When a defect pair of a germanium atom occupying an aluminum lattice site and an aluminum vacancy (GeAl–VAl) in wurtzite aluminum nitride (charge +1, spin 3/2, about Cs symmetry, nucleus: N with 1 Ge at 1.81 Å and 2 Al at 1.85 Å, 3.41 Å from the atom with the most spin) is calculated with PBEsol on HSE06 geometries, the ¹⁴N isotropic hyperfine coupling constant is 6.77 MHz, the ¹⁴N dipolar HFCC A_dip (A∥ = A_iso + 2A_dip) is 4.29 MHz, the ¹⁴N nuclear quadrupole coupling constant is 1.55 MHz and the net spin within the atom's Voronoi cell is 0.282 electrons.